First-principles data

When Al$_{2}$GaTi [I4/mmm, No. 139] (fixed ZrGaAl$_{2}$ cell) is calculated with HSE, the near-Fermi-level density of states (DOS, window half-width ≈ 0.2 eV) is 0.310 states/eV per atom and the mean Fermi speed is 6.856 10⁵ m/s.
We ran v2-sregTM on CuCo$_{2}$Y$_{2}$ [Immm, No. 71] (fixed Y$_{2}$Ir$_{2}$Cu cell) and found that its near-Fermi-level density of states (DOS, window half-width ≈ 0.2 eV) is 0.857 states/eV per atom, its degree of spin polarisation around E$_{F}$ is -21.54 % and its highest spin moment of any atom is 0.624 μ_B.
When hcp Pt [P6$_{3}$/mmc, No. 194] is calculated with GGA-PBEsol, the near-Fermi-level density of states (DOS, window half-width ≈ 0.2 eV) is 1.855 states/eV per atom and the mean Fermi speed is 3.825 10⁵ m/s.
When ZrCuGa [F-43m] is calculated with LDA, the near-Fermi-level density of states (DOS, window half-width ≈ 0.2 eV) is 0.069 states/eV per atom.
We ran GGA-PBEsol on AgCuScY [P4mm, No. 99] (fixed YScAuAg cell) and found that its near-Fermi-level density of states (DOS, window half-width ≈ 0.2 eV) is 0.727 states/eV per atom, its mean Fermi speed is 3.998 10⁵ m/s, its unscreened plasma energy averaged over polarisation directions is 4.059 eV, its basal-plane Drude plasma energy ħω_p is 4.420 eV, its c-axis Drude plasma frequency is 3.217 eV and its orientation-averaged ρλ product is 13.87 10⁻¹⁶ Ω m².
We ran SCAN+rVV10 on Ti6InBi [P-6m2] and found that its near-Fermi-level density of states (DOS, window half-width ≈ 0.2 eV) is 1.112 states/eV per atom.
We ran vdW-DF3-opt2 on PtAu [Pmmn, No. 59] and found that its near-Fermi-level density of states (DOS, window half-width ≈ 0.2 eV) is 1.018 states/eV per atom and its mean Fermi speed is 3.434 10⁵ m/s.
We ran r²SCAN on HfTaNbC3 [Imm2] (-1.5% uniaxial strain along [100], other dimensions held) and found that its near-Fermi-level density of states (DOS, window half-width ≈ 0.2 eV) is 0.281 states/eV per atom, its strain energy is 4.882 meV atom⁻¹ and its uniaxial stress (tension positive) is -9.159 GPa.
When PdSi [P4/nmm, No. 129] is calculated with GGA-PBEsol, the near-Fermi-level density of states (DOS, window half-width ≈ 0.2 eV) is 0.247 states/eV per atom, the mean Fermi speed is 7.002 10⁵ m/s, the Voigt–Reuss–Hill shear modulus is 56.02 GPa, the polycrystalline Young's modulus (Hill) is 151.9 GPa, the single-crystal elastic constant C11 is 193.9 GPa and the single-crystal elastic constant C12 is 175.0 GPa.
When Re₃SnGe₂ [P6/mmm] is calculated with r²SCAN (remark: doubtful), the near-Fermi-level density of states (DOS, window half-width ≈ 0.2 eV) is 0.768 states/eV per atom.
When ScHfN2 [R-3m] is calculated with r²SCAN, the near-Fermi-level density of states (DOS, window half-width ≈ 0.2 eV) is 0.222 states/eV per atom, the mean Fermi speed is 8.804 10⁵ m/s, the unscreened plasma energy averaged over polarisation directions is 6.772 eV, the basal-plane Drude plasma energy ħω_p is 6.752 eV, the c-axis Drude plasma frequency is 6.812 eV and the orientation-averaged ρλ product is 10.44 10⁻¹⁶ Ω m².
When ZrNbVN3 [Cm] is calculated with HSE, the near-Fermi-level density of states (DOS, window half-width ≈ 0.2 eV) is 0.449 states/eV per atom.
When Hf$_{4}$AsSnN$_{2}$ [P$\bar{6}$m2, No. 187] (fixed Hf$_{4}$AuSnN$_{2}$ cell) is calculated with HISS, the near-Fermi-level density of states (DOS, window half-width ≈ 0.2 eV) is 0.312 states/eV per atom.
When NiIr5 [P-6m2] (on the lattice of NiCu5) is calculated with PBEsol+SOC, the near-Fermi-level density of states (DOS, window half-width ≈ 0.2 eV) is 0.956 states/eV per atom.
When MnTi$_{2}$B$_{2}$ [Cmmm, No. 65] is calculated with TM, the near-Fermi-level density of states (DOS, window half-width ≈ 0.2 eV) is 0.448 states/eV per atom.
We ran PBEsol+SOC on AgMn2GaTe4 [I-42m] (remark: not the ground state) and found that its near-Fermi-level density of states (DOS, window half-width ≈ 0.2 eV) is 0.122 states/eV per atom, its highest spin moment of any atom is 4.238 μ_B and its largest single-atom μ$_{orb}$ (magnitude) is 0.030 μ_B.
We ran HSE12s on Zn$_{2}$IrSr [R3m, No. 160] (-4.5% biaxial strain in (0001), no Poisson relaxation) and found that its near-Fermi-level density of states (DOS, window half-width ≈ 0.2 eV) is 0.280 states/eV per atom, its mean Fermi speed is 5.632 10⁵ m/s, its strain energy is 68.40 meV atom⁻¹ and its average in-plane normal stress (+ tensile, − compressive) is -11.58 GPa.
When AuYLaGe [Amm2, No. 38] (fixed LaYRhGe cell) is calculated with optB88-vdW, the near-Fermi-level density of states (DOS, window half-width ≈ 0.2 eV) is 0.670 states/eV per atom and the mean Fermi speed is 3.309 10⁵ m/s.
When Ti2NbMo5 [C2/m] is calculated with GGA-PBEsol, the near-Fermi-level density of states (DOS, window half-width ≈ 0.2 eV) is 0.961 states/eV per atom, the Voigt–Reuss–Hill shear modulus is 70.75 GPa, the polycrystalline Young's modulus (Hill) is 191.8 GPa, the Poisson's ratio ν$_{H}$ in the Hill approximation is 0.356, the v$_{L}$ (polycrystal) is 5.952 km/s and the shear sound speed (polycrystalline) is 2.816 km/s.
When LaPtGe$_{2}$Sn [I4mm, No. 107] is calculated with rev-vdW-DF2, the near-Fermi-level density of states (DOS, window half-width ≈ 0.2 eV) is 0.284 states/eV per atom, the Voigt–Reuss–Hill shear modulus is 19.36 GPa, the polycrystalline Young's modulus (Hill) is 53.88 GPa, the single-crystal elastic constant C11 is 115.5 GPa, the single-crystal elastic constant C12 is 82.49 GPa and the single-crystal elastic constant C13 is 59.27 GPa.
When Zr$_{2}$NbC [Cmcm, No. 63] is calculated with HSEsol, the near-Fermi-level density of states (DOS, window half-width ≈ 0.2 eV) is 0.646 states/eV per atom.
We ran HSE on Zr2As [I4/mmm] (-1% uniaxial strain along [001]) and found that its near-Fermi-level density of states (DOS, window half-width ≈ 0.2 eV) is 0.498 states/eV per atom, its strain energy is 1.562 meV atom⁻¹ and its uniaxial stress (tension positive) is -2.375 GPa.
We ran MS-PBEl on Pt$_{2}$EuSrGe$_{6}$ [Amm2, No. 38] and found that its near-Fermi-level density of states (DOS, window half-width ≈ 0.2 eV) is 0.497 states/eV per atom, its degree of spin polarisation around E$_{F}$ is 35.64 % and its highest spin moment of any atom is 6.538 μ_B.
When Rh2NiCu4 [I4/mmm] (on the lattice of Rh2NiZn4) is calculated with HSE, the near-Fermi-level density of states (DOS, window half-width ≈ 0.2 eV) is 0.450 states/eV per atom, the degree of spin polarisation around E$_{F}$ is -45.20 % and the highest spin moment of any atom is 0.976 μ_B.
We ran r²SCAN on PbZnPAs [R3m, No. 160] and found that its near-Fermi-level density of states (DOS, window half-width ≈ 0.2 eV) is 0.059 states/eV per atom.
When PdCu$_{2}$Cr [P4/mmm, No. 123] (fixed CrPt$_{2}$Pd cell) is calculated with r²SCAN, the near-Fermi-level density of states (DOS, window half-width ≈ 0.2 eV) is 0.476 states/eV per atom, the mean Fermi speed is 4.742 10⁵ m/s, the degree of spin polarisation around E$_{F}$ is 55.12 % and the highest spin moment of any atom is 3.793 μ_B.
When Al$_{5}$Ni$_{4}$Cu [P4/mmm, No. 123] is calculated with rSCAN, the near-Fermi-level density of states (DOS, window half-width ≈ 0.2 eV) is 0.363 states/eV per atom.
When Cu$_{3}$Ti [Fm$\bar{3}$m, No. 225] is calculated with r²SCAN, the near-Fermi-level density of states (DOS, window half-width ≈ 0.2 eV) is 0.700 states/eV per atom and the mean Fermi speed is 3.513 10⁵ m/s.
When Pd$_{2}$ScZn$_{2}$ [C2/m, No. 12] (fixed Mg$_{2}$ScPd$_{2}$ cell) is calculated with GGA-PBEsol, the near-Fermi-level density of states (DOS, window half-width ≈ 0.2 eV) is 0.500 states/eV per atom.
When Cu2HgGeSe2Te2 [Fmm2] (+0.8% biaxial strain in the (010) plane) is calculated with LDA, the near-Fermi-level density of states (DOS, window half-width ≈ 0.2 eV) is 0.116 states/eV per atom, the strain energy is 1.101 meV atom⁻¹ and the average in-plane normal stress (+ tensile, − compressive) is 0.852 GPa.
When B19 PtTi ([100], [010] shear strain component = +2.25%) is calculated with BEEF-vdW, the near-Fermi-level density of states (DOS, window half-width ≈ 0.2 eV) is 1.097 states/eV per atom, the mean Fermi speed is 3.183 10⁵ m/s, the strain energy is 1.621 meV atom⁻¹ and the shear stress σ$_{s}$ is 1.432 GPa.
We ran HISS on CaAgCuSi2 [I-4m2] (at 6 GPa) and found that its near-Fermi-level density of states (DOS, window half-width ≈ 0.2 eV) is 0.229 states/eV per atom.